DFT results

With DFT (PBEsol), we obtain for trigonal V2Hf3CN4 (space group P3m1) a density of 11.09 g/cm3, an average nearest-neighbor distance ⟨dNN⟩ of 2.177 Å, a length of lattice vector a of 2.960 Å, a lattice constant c of 13.92 Å and a mean bond length between the Hf site and its 6 nearest neighbours of 2.258 Å.

Calculations on tetragonal ZnSc2Ta3 (space group P4/mmm) with DFT (r2SCAN) yield a density of 10.33 g/cm3, an average nearest-neighbor distance ⟨dNN⟩ of 2.836 Å, a length of lattice vector a of 2.864 Å, a lattice constant c of 13.68 Å and a mean bond length between the Ta site and its 12 nearest neighbours of 2.990 Å.

With DFT (r2SCAN), we obtain for GaInBi2 (space group R3m) a density of 7.081 g/cm3, an average nearest-neighbor distance ⟨dNN⟩ of 2.797 Å, a length of lattice vector a of 4.637 Å, a lattice constant c of 22.76 Å and a mean bond length between the In site and its 4 nearest neighbours of 2.894 Å.

With DFT (r2SCAN), we obtain for hexagonal ScBr2I (space group P6_3/mmc) a density of 4.189 g/cm3, an average nearest-neighbor distance ⟨dNN⟩ of 2.953 Å, a length of lattice vector a of 3.708 Å, a lattice constant c of 22.08 Å and a mean bond length between the Sc site and its 6 nearest neighbours of 2.702 Å.

Calculations on CrB-type PtHf with DFT (PBEsol) yield a density of 17.04 g/cm3, an average nearest-neighbor distance ⟨dNN⟩ of 2.716 Å, a length of lattice vector a of 3.345 Å, a cell length b of 10.23 Å, a lattice constant c of 4.258 Å and a mean bond length between the Pt site and its 9 nearest neighbours of 2.808 Å.

With DFT (PBEsol), we obtain for monoclinic Sn3Pd6SrBa2 (space group C2/m) a density of 7.653 g/cm3, an average nearest-neighbor distance ⟨dNN⟩ of 2.805 Å, a length of lattice vector a of 7.953 Å, a cell length b of 13.80 Å, a lattice constant c of 5.983 Å and a lattice angle β of the conventional cell of 116.2 degrees.

With HSE06+D3, we obtain for monoclinic BiSbTe2Br2 (space group Pm) a density of 5.987 g/cm3, an average nearest-neighbor distance ⟨dNN⟩ of 2.953 Å, a length of lattice vector a of 6.661 Å, a cell length b of 4.230 Å, a lattice constant c of 7.342 Å and a lattice angle β of the conventional cell of 90.06 degrees.

Calculations on B2 AlPd (space group Pm-3m) with DFT (r2SCAN) yield a density of 7.793 g/cm3, an average nearest-neighbor distance ⟨dNN⟩ of 2.643 Å, a length of lattice vector a of 3.052 Å and a mean bond length between the Al site and its 8 nearest neighbours of 2.643 Å. When it is measured, the density is 7.812 g/cm³ (cubic, phase stable above 1128 K, X-ray) and a = 3.053 Å (B2, high-temperature phase, 560-700 C).

With DFT (r2SCAN), we obtain for In3Al2P3As2 (space group Imm2) a density of 4.346 g/cm3, an average nearest-neighbor distance ⟨dNN⟩ of 2.481 Å, a length of lattice vector a of 4.106 Å, a cell length b of 4.106 Å, a lattice constant c of 29.07 Å and a mean bond length between the Al site and its 4 nearest neighbours of 2.437 Å.

Calculations on PtAl3 (space group Cmcm) with DFT (r2SCAN) yield a density of 7.681 g/cm3, an average nearest-neighbor distance ⟨dNN⟩ of 2.667 Å, a length of lattice vector a of 7.659 Å, a cell length b of 8.040 Å, a lattice constant c of 3.877 Å and a mean bond length between the Pt site and its 12 nearest neighbours of 2.786 Å.

Calculations on monoclinic TiHfY2N2O4 (space group C2) with DFT (r2SCAN) yield a density of 6.699 g/cm3, an average nearest-neighbor distance ⟨dNN⟩ of 2.058 Å, a length of lattice vector a of 9.563 Å, a cell length b of 5.635 Å, a lattice constant c of 5.560 Å and a lattice angle β of the conventional cell of 124.8 degrees.

Calculations on cubic Ga2Ti6O (space group Fm-3m) with DFT (PBEsol) yield a density of 5.682 g/cm3, an average nearest-neighbor distance ⟨dNN⟩ of 2.247 Å, a length of lattice vector a of 8.028 Å and a mean bond length between the O site and its 6 nearest neighbours of 2.078 Å.

With DFT (r2SCAN), we obtain for tetragonal Li2KCsTe2 (space group P4mm) a density of 3.628 g/cm3, an average nearest-neighbor distance ⟨dNN⟩ of 3.131 Å, a length of lattice vector a of 4.938 Å, a lattice constant c of 8.280 Å and a mean bond length between the Te site and its 4 nearest neighbours of 2.884 Å.

With DFT (r2SCAN), we obtain for trigonal Sn2NiInPd (space group P3m1) a density of 8.800 g/cm3, an average nearest-neighbor distance ⟨dNN⟩ of 2.722 Å, a length of lattice vector a of 4.465 Å, a lattice constant c of 5.655 Å and a mean bond length between the In site and its 11 nearest neighbours of 3.021 Å.

With DFT (r2SCAN), we obtain for LaY3In4S12 (space group Pm) a density of 4.617 g/cm3, an average nearest-neighbor distance ⟨dNN⟩ of 2.612 Å, a length of lattice vector a of 6.526 Å, a cell length b of 9.642 Å, a lattice constant c of 7.142 Å and a lattice angle β of the conventional cell of 90.19 degrees.

With DFT (PBEsol), we obtain for orthorhombic Pb2SeTe (space group Pmc2_1) a density of 6.834 g/cm3, an average nearest-neighbor distance ⟨dNN⟩ of 2.977 Å, a length of lattice vector a of 4.788 Å, a cell length b of 9.909 Å, a lattice constant c of 6.360 Å and a mean bond length between the Pb site and its 4 nearest neighbours of 3.058 Å.

With DFT (r2SCAN), we obtain for Zn2SeTe (space group P3m1) a density of 5.463 g/cm3, an average nearest-neighbor distance ⟨dNN⟩ of 2.523 Å, a length of lattice vector a of 4.163 Å, a lattice constant c of 20.50 Å and a mean bond length between the Zn site and its 4 nearest neighbours of 2.555 Å.

With DFT (r2SCAN), we obtain for orthorhombic ZnMg3NaPAs2 (space group Pmm2) a density of 3.131 g/cm3, an average nearest-neighbor distance ⟨dNN⟩ of 2.683 Å, a length of lattice vector a of 4.206 Å, a cell length b of 4.354 Å, a lattice constant c of 9.907 Å and a mean bond length between the Na site and its 20 nearest neighbours of 3.875 Å.

Calculations on GaAlSb2 (space group P21/m) with DFT (r2SCAN) yield a density of 4.774 g/cm3, an average nearest-neighbor distance ⟨dNN⟩ of 2.593 Å, a length of lattice vector a of 7.557 Å, a cell length b of 4.372 Å, a lattice constant c of 7.592 Å and a lattice angle β of the conventional cell of 109.3 degrees.

With DFT (r2SCAN), we obtain for GaScN2 (space group C2/m) a density of 5.650 g/cm3, an average nearest-neighbor distance ⟨dNN⟩ of 2.141 Å, a length of lattice vector a of 16.04 Å, a cell length b of 3.094 Å, a lattice constant c of 5.357 Å and a lattice angle β of the conventional cell of 108.9 degrees.

With hybrid DFT (HSE06), we obtain for monoclinic ZnB2O4 (space group C2/c) a density of 4.340 g/cm3, an average nearest-neighbor distance ⟨dNN⟩ of 1.533 Å, a cell length b of 5.912 Å, a lattice constant c of 4.362 Å, a lattice angle β of the conventional cell of 104.3 degrees and a mean bond length between the Zn site and its 6 nearest neighbours of 2.231 Å. In experiments on ZnB2O4 (phase not stated), the density is 4.2 g/cm³ (single crystal).

With DFT (r2SCAN), we obtain for cubic GaCd3Au4Mg4 (space group P-43m) a density of 8.258 g/cm3, an average nearest-neighbor distance ⟨dNN⟩ of 2.724 Å, a length of lattice vector a of 6.381 Å and a mean bond length between the Cd site and its 4 nearest neighbours of 2.805 Å.

Calculations on Ru2AlSi (space group Fm-3m) (-0.5% uniaxial strain along [110]) with DFT (r2SCAN) yield a density of 8.469 g/cm3, an average nearest-neighbor distance ⟨dNN⟩ of 2.533 Å, a shortest Ru–neighbor distance in the first coordination shell of 2.533 Å, a largest Ru–ligand distance in the first coordination shell of 2.547 Å and an average lateral strain of 0.142 %.

Calculations on BaMgSe2 (space group Cmcm) with hybrid DFT (HSE06) yield a density of 4.457 g/cm3, an average nearest-neighbor distance ⟨dNN⟩ of 2.742 Å, a length of lattice vector a of 4.314 Å, a cell length b of 14.70 Å, a lattice constant c of 7.508 Å and a mean bond length between the Se site and its 2 nearest neighbours of 2.557 Å.

Calculations on tetragonal TiHf3C2N2 (space group P4/mmm) with DFT (r2SCAN) yield a density of 11.43 g/cm3, an average nearest-neighbor distance ⟨dNN⟩ of 2.227 Å, a length of lattice vector a of 3.191 Å, a lattice constant c of 9.066 Å and a mean bond length between the Ti site and its 6 nearest neighbours of 2.249 Å.

Calculations on ScTa3Zr2 (space group P-62m) with DFT (r2SCAN) yield a density of 10.41 g/cm3, an average nearest-neighbor distance ⟨dNN⟩ of 3.033 Å, a length of lattice vector a of 5.278 Å, a lattice constant c of 5.091 Å and a mean bond length between the Ta site and its 12 nearest neighbours of 3.071 Å.

Calculations on PtSnO (space group P3m1) with rVV10 yield a density of 10.73 g/cm3, an average nearest-neighbor distance ⟨dNN⟩ of 2.356 Å, a length of lattice vector a of 3.306 Å, a lattice constant c of 5.392 Å and a mean bond length between the Pt site and its 3 nearest neighbours of 2.667 Å.

Calculations on tetragonal AgY2In (space group P4/mmm) with DFT (r2SCAN) yield a density of 6.589 g/cm3, an average nearest-neighbor distance ⟨dNN⟩ of 3.175 Å, a length of lattice vector a of 3.635 Å, a lattice constant c of 7.638 Å and a mean bond length between the In site and its 14 nearest neighbours of 3.447 Å.

With DFT (r2SCAN), we obtain for SrBaNI (space group P-3m1) a density of 5.162 g/cm3, an average nearest-neighbor distance ⟨dNN⟩ of 2.926 Å, a length of lattice vector a of 4.103 Å, a lattice constant c of 16.14 Å and a mean bond length between the Ba site and its 3 nearest neighbours of 2.788 Å.

With r²SCAN+D3(BJ), we obtain for cinnabar (HgS) (space group P3_221) (remark: doubtful) a density of 7.998 g/cm3 and a length of lattice vector a of 4.185 Å. Experiment gives HgS (P3221) a density of 8.09 g/cm³ (red, 298 K) and a = 4.149, c = 9.495 Å (α, cinnabar).

With DFT (r2SCAN), we obtain for cubic PdRb2H6 (space group Fm-3m) (under uniaxial strain of +1.6% in the [110] direction) a density of 3.017 g/cm3, an average nearest-neighbor distance ⟨dNN⟩ of 1.944 Å, a shortest Pd–neighbor distance in the first coordination shell of 1.629 Å, a largest Pd–ligand distance in the first coordination shell of 1.629 Å and an average lateral strain of -0.456 %.

With DFT (r2SCAN), we obtain for orthorhombic Cu4Ni5CoLa2 (space group Cmmm) a density of 8.385 g/cm3, an average nearest-neighbor distance ⟨dNN⟩ of 2.529 Å, a length of lattice vector a of 5.077 Å, a cell length b of 8.681 Å, a lattice constant c of 7.947 Å and an average distance d_avg from Ni to the 8 nearest atoms of 2.492 Å.